DFT results

compound & symmetry & theory & result \\
\hline
rhombohedral Na$_2$SrCaCl$_6$ & No. 146 & r2SCAN+rVV10 & nearest neighbours (Na–Cl) 2.71 Å; nearest neighbours (Ca–Cl) 2.72 Å; nearest neighbours (Sr–Cl) 2.85 Å \\
tetragonal Eu$_2$YbAsCl$_3$ & No. 123 & r2SCAN+rVV10 & nearest neighbours (Eu–Cl) 2.88 Å; nearest neighbours (Yb–As) 2.88 Å \\
trigonal CaSnGe & No. 156 & r²SCAN & nearest neighbours (Sn–Ge) 2.72 Å; nearest neighbours (Ca–Ge) 2.99 Å \\
C8H20I4N2Pb & P21/c & r2SCAN+rVV10 & nearest neighbours (N–H) 1.03 Å; nearest neighbours (H–C) 1.09 Å; nearest neighbours (H–I) 2.56 Å; nearest neighbours (Pb–I) 3.18 Å \\
ReAlGe & I4mm & r²SCAN & nearest neighbours (Re–Ge) 2.63 Å; nearest neighbours (Al–Ge) 2.65 Å \\
tetragonal CuC$_8$H$_{16}$S$_4$Br & No. 79 & r2SCAN+rVV10 & nearest neighbours (C–H) 1.09 Å; nearest neighbours (C–S) 1.81 Å; nearest neighbours (Cu–Br) 2.47 Å \\
trigonal TlFeOsO$_6$ & No. 149 & r2SCAN+U & nearest neighbours (Os–O) 1.91 Å; nearest neighbours (Fe–O) 2.00 Å; nearest neighbours (Tl–O) 2.31 Å \\
orthorhombic Rb$_2$NiSb$_2$ & No. 63 & r2SCAN+rVV10 & nearest neighbours (Ni–Sb) 2.52 Å; nearest neighbours (Rb–Ni) 3.25 Å; nearest neighbours (Rb–Sb) 3.69 Å \\
C17H13BrN4O2S & P-1 & r2SCAN+rVV10 & nearest neighbours (C–Br) 1.90 Å \\
orthorhombic KLiPu$_2$O$_4$ & No. 63 & r2SCAN+U & nearest neighbours (Li–O) 1.91 Å; nearest neighbours (Pu–O) 2.31 Å; nearest neighbours (K–O) 2.91 Å \\
Y5Sc4Rh4 & I4/m & r²SCAN & nearest neighbours (Sc–Rh) 2.63 Å; nearest neighbours (Y–Rh) 2.92 Å \\
Ba3Sr3Ga4 & Amm2 & r²SCAN & nearest neighbours (Ga–Ga) 2.49 Å; nearest neighbours (Sr–Ga) 3.45 Å; nearest neighbours (Ba–Ga) 3.46 Å \\
Ag3Zn2F7 & I4/mmm & r²SCAN & nearest neighbours (Zn–F) 1.98 Å; nearest neighbours (Ag–F) 2.27 Å \\
cubic TiRuRhAl & No. 216 & r²SCAN & nearest neighbours (Ru–Al) 2.62 Å; nearest neighbours (Ti–Rh) 2.62 Å \\
monoclinic Fr$_2$Zn$_2$Se$_3$ & No. 12 & r2SCAN+rVV10 & nearest neighbours (Zn–Se) 2.39 Å; nearest neighbours (Fr–Se) 3.48 Å \\
monoclinic Y$_6$As$_3$P$_2$S & No. 12 & r²SCAN & nearest neighbours (Y–P) 2.82 Å; nearest neighbours (Y–As) 2.86 Å; nearest neighbours (Y–S) 2.88 Å \\
trigonal AcNiPuO$_6$ & No. 149 & r2SCAN+U & nearest neighbours (Pu–O) 2.00 Å; nearest neighbours (Ni–O) 2.07 Å; nearest neighbours (Ac–O) 2.52 Å \\
tetragonal ZrCuP$_2$ & No. 129 & r²SCAN & nearest neighbours (Cu–P) 2.41 Å; nearest neighbours (P–P) 2.54 Å; nearest neighbours (Zr–P) 2.71 Å \\
hexagonal NpHCl$_2$ & No. 194 & r2SCAN+rVV10 & nearest neighbours (Np–H) 2.25 Å; nearest neighbours (Np–Cl) 2.87 Å \\
tetragonal La$_2$ScPd$_3$Sn$_4$ & No. 115 & r²SCAN & nearest neighbours (Pd–Sn) 2.65 Å; nearest neighbours (Sc–Sn) 2.85 Å; nearest neighbours (La–Pd) 3.42 Å \\
Ho3Cu3Sb4 & I-43d & r²SCAN & nearest neighbours (Cu–Sb) 2.64 Å; nearest neighbours (Ho–Cu) 2.91 Å \\
Y4InSi & P21/m & r²SCAN & nearest neighbours (Y–Si) 2.86 Å; nearest neighbours (Y–In) 3.10 Å \\
CsNaSb2 & Pnma & r2SCAN+rVV10 & nearest neighbours (Sb–Sb) 2.87 Å; nearest neighbours (Na–Sb) 3.16 Å; nearest neighbours (Cs–Sb) 3.92 Å \\
orthorhombic BiCu$_3$O$_2$(SeO$_3$)$_2$Cl & No. 59 & r2SCAN+U+rVV10 & nearest neighbours (Se–O) 1.69 Å; nearest neighbours (Cu–O) 1.92 Å; nearest neighbours (Bi–O) 2.26 Å; nearest neighbours (Cu–Cl) 3.05 Å \\
L10 VIr & - & r²SCAN & nearest neighbours (V–Ir) 2.66 Å \\
tetragonal Zr$_2$Pd$_9$Cu & No. 123 & r²SCAN & nearest neighbours (Pd–Cu) 2.75 Å; nearest neighbours (Pd–Pd) 2.75 Å; nearest neighbours (Zr–Pd) 2.75 Å \\
Hf2CuSi2 & C2/m & r²SCAN & nearest neighbours (Cu–Si) 2.31 Å; nearest neighbours (Hf–Si) 2.71 Å \\
RhCu6Au & P4/mmm & r²SCAN & nearest neighbours (Cu–Cu) 2.58 Å; nearest neighbours (Rh–Cu) 2.58 Å; nearest neighbours (Cu–Au) 2.61 Å \\
K3Ag2F7 & Ccce & r²SCAN & nearest neighbours (Ag–F) 2.14 Å; nearest neighbours (K–F) 2.55 Å \\
hexagonal V$_2$InC & No. 194 & r²SCAN & nearest neighbours (V–C) 2.03 Å; nearest neighbours (V–In) 2.91 Å \\
Ti3CoIr2GaAl2 & Amm2 & r²SCAN & nearest neighbours (Co–Al) 2.43 Å; nearest neighbours (Co–Ga) 2.44 Å; nearest neighbours (Ir–Al) 2.62 Å; nearest neighbours (Ti–Ir) 2.66 Å \\
tetragonal Zr$_2$TiAu & No. 131 & r²SCAN & nearest neighbours (Zr–Zr) 2.64 Å; nearest neighbours (Ti–Ti) 2.71 Å; nearest neighbours (Ti–Au) 3.01 Å \\